First-principles data

- Li2VO2F (No. 164): r2SCAN+U net magnetic moment μ 0.00 μB/atom
- LiTiNS (No. 59): r2SCAN+rVV10 net magnetic moment μ 0.00 μB/atom
- CsNaCdTe2 (I-4m2): r2SCAN+rVV10 net magnetic moment μ 0.00 μB/atom
- RbSc2F7 (No. 123): r²SCAN net magnetic moment μ 0.00 μB/atom
- Li2BeP4O12 (No. 114): HSE06 net magnetic moment μ 0.00 μB/atom
- Ba4CoO5 (No. 129): PBE+U net magnetic moment μ 0.00 μB/atom
- KO2H3 (No. 14): HSE06+D3 net magnetic moment μ 0.00 μB/atom
- BaMnF4 (No. 36): r²SCAN net magnetic moment μ 0.00 μB/atom
- KPt2Ge2 (No. 139): r²SCAN net magnetic moment μ 0.00 μB/atom
- RbMnI3 (Cc): r²SCAN net magnetic moment μ 0.00 μB/atom
- KVF6 (No. 148): r2SCAN+rVV10 net magnetic moment μ 0.00 μB/atom
- tetragonal YNbO4 (I41/a): r²SCAN net magnetic moment μ 0.00 μB/atom
- CaUO4 (R-3m): PBE net magnetic moment μ 0.00 μB/atom
- ordered K0.5Na0.5AlS2 (No. 82): r2SCAN+rVV10 net magnetic moment μ 0.00 μB/atom
- MgTa3H5 (No. 8): r²SCAN net magnetic moment μ 0.00 μB/atom
- Fe2O3 (No. 61): r2SCAN+U net magnetic moment μ 0.00 μB/atom [measured: Fe2O3 (γ): saturation moment per atom 0.48 μB (0 K)]
- (P4S4)(NH3)2 (P1): r2SCAN+rVV10 net magnetic moment μ 0.00 μB/atom
- LiGeP (No. 166): rev-vdW-DF2 net magnetic moment μ 0.00 μB/atom
- NaMn3O4 (No. 221): PBE+U net magnetic moment μ 0.58 μB/atom
- ZrTiSn (No. 194): r²SCAN net magnetic moment μ 0.00 μB/atom
- Ho2S3 (C2/m): r2SCAN+rVV10 (remark: 4f moments left out) net magnetic moment μ 0.00 μB/atom
- Mn4Rh4C (No. 123): PBE net magnetic moment μ 0.00 μB/atom
- rock-salt MgSe (No. 225): PBE net magnetic moment μ 0.00 μB/atom
- BeB (No. 129): r²SCAN net magnetic moment μ 0.00 μB/atom
- RbScO2 (No. 164): HSE06 net magnetic moment μ 0.00 μB/atom
- PdTeI (No. 131): r²SCAN net magnetic moment μ 0.00 μB/atom
- AcIn3 (No. 194): r²SCAN net magnetic moment μ 0.00 μB/atom
- CaMnAl (No. 74): r²SCAN net magnetic moment μ 0.00 μB/atom
- MgHfS2 (No. 194): r²SCAN net magnetic moment μ 0.00 μB/atom
- Y4Ir (No. 125): PBE net magnetic moment μ 0.00 μB/atom
- wurtzite CdSe (P63mc): HSEsol net magnetic moment μ 0.00 μB/atom
- BaTaO2F3 (No. 129): r²SCAN net magnetic moment μ 0.00 μB/atom